Simulation summary

Within rVV10, Te substituting for Br in Y2O2BrI [P4mm] (1 in 4) is found to have a net spin moment of the cell of 1 μB.